According to rVV10, triclinic C16H11N3 in P-1, no. 2 (external pressure of 3 GPa) has a calculated minimum direct band gap of 1.505 eV.